First-principles data

1. intermetallic CrWCu8 in P2/m: DFT-r2SCAN mean nearest-neighbour (NN) distance of tungsten for a coordination number of 12 2.620 Å, mean nearest-neighbour (NN) distance of chromium for a coordination number of 12 2.609 Å
2. Mn3WB8 in Fmmm: DFT-r2SCAN mean nearest-neighbour (NN) distance of tungsten for a coordination number of 12 2.376 Å
3. MnWPt10 in C2/m: DFT-r2SCAN (remark: not the ground state) mean nearest-neighbour (NN) distance of tungsten for a coordination number of 12 2.748 Å, mean nearest-neighbour (NN) distance of manganese for a coordination number of 12 2.765 Å